compound & symmetry & case & functional & remark & W local moment for q = +1 (PAW sphere) [μ_B] \\
\hline
hexagonal La2O3 & P-3m1 & interstitial W & r2SCAN & the spin is unsure; a lower state may be missing & 0.74 \\